Simulation summary

Within G0W0@HSE06, wolframite-type manganese molybdate (space group P2/c) (start: HSE06) is found to have a band gap by G0W0 from HSE06 of 2.85 eV, a least direct gap within one spin by G0W0 from HSE06 of 2.98 eV, a splitting of the conduction edge between the spins by G0W0 from HSE06 of 0.00 eV and a splitting of the valence edge between the spins by G0W0 from HSE06 of 0.00 eV.